DFT results

Al₂AgTi(110) surface (P4/mmm, tetragonal), 6.1 Å film
functional: r2SCAN+D3(BJ)-ATM
surface energy: 1.71 J/m²

wurtzite zinc(II) selenide(10-10) surface (P6₃mc, hexagonal), 6.9 Å film
functional: HSE06@PBE
electron affinity: 3.49 eV
measured: ZnSe (cubic, F-43m): electron affinity 4.09 eV

ceria (cerium dioxide) (Fm-3m, cubic), neutral Cuᵢ, 24-atom cell
functional: r2SCAN meta-GGA
net spin moment of the cell: 1 μB
largest spin moment on one atom: 0.153 μB

Cd3In (Immm), (010) surface, 8.3 Å film
functional: GGA-PBEsol
work function: 3.98 eV

CdPbI₄ (P3m1, trigonal), In_Cd, 1 in 4
functional: PBE+D3(BJ)
remark: doubtful: the moment doesn't fit the electron count, so bands are partly filled on this k-mesh
theoretical widest gap near the Fermi level: 0.682 eV
theoretical gap between filled and empty levels: 0.000 eV

YTaO4 (P21), (100) surface, 5.1 Å film
functional: GGA-PBEsol
ionization potential: 6.75 eV

zirconium triselenide (ZrSe₃) (P2₁/m, monoclinic), La_Zr, 25% La
functional: r2SCAN meta-GGA
density of states within about 0.4 eV of the Fermi level: 0.353 states/eV per atom

B27 iron monoboride(001) surface, 7.9 Å film
functional: GGA-PBEsol
density of states within about 0.2 eV of the Fermi level: 0.667 states/eV per atom
spin polarisation near the Fermi level: -42.91 %
largest spin moment on one atom: 1.850 μB